First-principles data

crystal  space group  functional  remark  enthalpy of mixing ΔH$_{mix}$ from the Cmme end members CsMgAgSe$_2$ and CsZnAgSe$_2$ [meV/atom]
Ag$_2$ZnMgCs$_2$Se$_4$  C222, No. 21  LAK  doubtful: it includes the strain energy of another functional's geometry  -1.328